Calculated properties

* YInSn(11-20) slab (#156), 9.1 Å film: TASK (remark: doubtful) near-Fermi-level density of states (DOS, window half-width ≈ 0.2 eV) 0.164 states/eV per atom
* RhPt2Al4(0001) slab (#166), 13.7 Å film: HSE12s (remark: doubtful: it includes the strain energy of another functional's geometry) surface energy per unit area 1.57 J/m2
* MgHgTe2(11-20) slab (#156), 6.9 Å film: r²SCAN surface energy per unit area 0.25 J/m2
* Ni3Cu(110) slab (#123), 8.7 Å film: LDA workfunction 5.24 eV
* Ti3W(001) slab (#63), 6.6 Å film: r²SCAN average distance from each atom to its closest neighbor 2.628 angstrom, slab thickness between the outermost nuclei 4.309 angstrom, shortest interatomic distance 2.575 angstrom
* InSnCrF6 (#143): r²SCAN+rVV10 (remark: doubtful) m_e* 1.24 m0
* Hf13Re2Te10 (#12), middle pair: rVV10 near-Fermi-level density of states (DOS, window half-width ≈ 0.4 eV) 0.510 states/eV per atom
* MnIr4Ga3 (#139): r²SCAN near-Fermi-level density of states (DOS, window half-width ≈ 0.4 eV) 0.222 states/eV per atom, spin polarization near the Fermi level 49.43 %, highest spin moment of any atom 3.950 μB